According to DFT-HSE06, the F–Si complex (FO–SiHf) in hafnon (hafnium silicate) (charge +2, spin 1/2, about C1 symmetry, nucleus: O with 2 Si at 1.71 to 1.77 Å and 1 Hf at 2.56 Å, 2.64 Å from the atom with the most spin) has a PAW-sphere p spin population of the atom of 0.022 electrons.